When ZrPtS4 (P2/m) is calculated with r²SCAN, the calculated bandgap is 0.81 eV. When FeBr3 (R-3) is calculated with vdW-DF2 (remark: not the ground state; doubtful: the gap is so narrow that the bands may be crossed or inverted), the calculated bandgap is 0.13 eV. We ran RPBE on SrNbPS₆ (P312) (same cell size and shape as SrNbSbS₆) and found that its calculated bandgap is 0.00 eV. We ran r²SCAN on Cr₆IrPd (P-6m2) and found that its calculated bandgap is 0.00 eV.